PET-OMAD-S+D3(BJ) (machine-learned potential) run on monoclinic Ge4HfO16Si2Sn (C2/m, no. 12), +4.5% [001]/[010] shear strain finished: strain energy = 7.830 meV/atom, σ_shear = 5.779 GPa
CHGNet 0.3.0 (machine-learned potential) run on Ru7Rh (Amm2), +1.2% shear strain between [001] and [100] finished: strain energy = 0.429 meV/atom, σ_shear = 0.835 GPa
PET-OMAD-S (machine-learned potential) run on NaMg14Nb (P-6m2), +1.5% biaxial strain in the (11-20) plane finished: strain energy = 2.285 meV/atom, mean biaxial stress (tension positive) = 1.097 GPa
SevenNet-0 (machine-learned potential) run on ScIn4GaN6 (P3m1), +1.5% biaxial strain in the (0001) plane, other dimensions held finished: strain energy = 5.851 meV/atom, mean biaxial stress (tension positive) = 4.003 GPa